a-SiO₂ surface with 4.1 Si-CH₃ moieties per nm², recoil ejection of Si from the surface, Si atom 5.60 Å below the topmost atom, with 4 Si-O bonds to the surface, recoil along the outward surface normal, 1.45 nm² cell, 0 K
functional: DFT (r2SCAN)
remark: a learned potential made the glass
mean length of its Si-O bonds to the surface before the kick: 1.63 Å
Bader effective charge of the struck silicon atom before momentum transfer: 3.23 e
avg. Bader charge (bonded O neighbors, pre-kick): -1.62 e